At the r2SCAN level, cubic ZrO2 (space group Fm-3m) shows a formation enthalpy of -3.75 eV per atom. As measured, ZrO2 (baddeleyite, P21/c) has a formation enthalpy of -1100.6 kJ/mol, or -3.8023 eV/atom. According to PBEsol+SOC, RbCrSe2 (space group No. 166) has a magnetic moment per atom of 0.75 Bohr magnetons per atom. At the r2SCAN level, Ni2InSn3 (space group No. 115) shows a DOS within ~0.4 eV of EF of 0.335 states/eV per atom and a total-energy difference E − E(ordered Pn-3m) of 0.977 meV per atom. At the BLYP level, Ba2IrPtS6 (space group No. 225) shows a formation enthalpy of -0.82 eV per atom. At the rMS-RPBEl level, SrTi2HfO6 (space group No. 187) shows a DOS within ~0.2 eV of EF of 0.681 states/eV per atom, a degree of spin polarisation around EF of 87.48 % and a largest atomic spin magnetic moment of 0.870 μ_B. According to TM, NbNi5 (space group No. 216) (at 6 GPa) has an atomic volume of 11.3 Å³ per atom. According to r2SCAN, Ca3Au2AgAl3 (space group No. 189) has a formation enthalpy of -0.57 eV per atom. According to r²SCAN+D3(BJ)-ATM+SOC, Ta2MoS5Se (space group No. 8) (remark: doubtful: it includes the strain energy of another functional's geometry) has a formation enthalpy of -1.14 eV per atom. At the vdW-DF-cx level, AgGa2PSe2 (space group No. 119) shows an atomic volume of 23.8 Å³ per atom. According to PBEsol, BaCaTi2O6 (space group No. 25) (remark: without LO-TO splitting) has a highest phonon wavenumber at q = 0 (without LO–TO splitting) of 790 cm⁻¹. According to r²SCAN+SOC, Hf5Zn4Al (space group No. 123) has a formation enthalpy of -0.24 eV per atom. According to r2SCAN, TaPt2S4Te2 (space group No. 12) (+1.5% biaxial strain in the (001) plane) has a lattice constant a of 18.95 Å, a lattice parameter b of 3.673 Å, a unit cell dimension c of 6.278 Å, a mass density of 7.296 g/cm3, an average nearest-neighbor distance ⟨dNN⟩ of 2.490 Å and a minimum first-shell coordination distance d_min of S of 2.395 Å. At the HSE06 level, YNi4GaAl2 (space group R-3m) shows a minimum optical phonon frequency ω_min at the Γ point (imaginary modes negative) of 106.1 cm⁻¹. At the HSE06+D3(BJ) level, C2H6Se6 (space group No. 14) (at 2 GPa) shows an atomic volume of 15.5 Å³ per atom. At the mBEEF level, LiZrPdGa (space group No. 215) (on the lattice of LiZrPdAl) shows a DOS within ~0.4 eV of EF of 0.266 states/eV per atom. At the rev-vdW-DF2 level, PbZnSSe (space group No. 160) (at 0.5 GPa) shows a direction-averaged hole mass mh (harmonic mean) of 0.398 m_0. According to PBEsol, Ba3Zn2O5 (space group No. 71) (remark: doubtful: the gap is so narrow that the bands may be inverted) has a direction-averaged hole mass mh (harmonic mean) of 1.666 m_0. According to PBEsol, Ca2Fe2Cu (space group No. 71) (remark: not the ground state) has an atomic volume of 19.1 Å³ per atom. According to rev-vdW-DF2, SbSeBr (space group P3m1) (P3m1 order with 38% unlike pairs) has a total-energy difference E − E(ordered P63mc) of 3.926 meV per atom. According to PBEsol, Cs3CrO8 (space group No. 121) has a magnetic moment per atom of 0.08 Bohr magnetons per atom. According to r2SCAN, Zr2Ni3 (space group No. 64) has a Debye temperature from elastic constants of 331.0 K. At the MACE-MPA-0 (machine-learned potential) level, HfIr (space group No. 123) shows a single-crystal elastic constant C44 of 64.91 GPa, a Poisson's ratio (Hill) of 0.395, a longitudinal wave speed cL in a polycrystal of 3.606 km/s, an aggregate shear-wave velocity VS of 1.500 km/s and a Debye temperature from elastic constants of 194.9 K. At the r2SCAN level, K4F3Br (space group Pmmm) shows an atomic volume of 23.7 Å³ per atom. According to r2SCAN, ordered Si0.5Sn0.5 (space group No. 164) (-2% uniaxial strain along [11-20]) has an atomic volume of 26.8 Å³ per atom.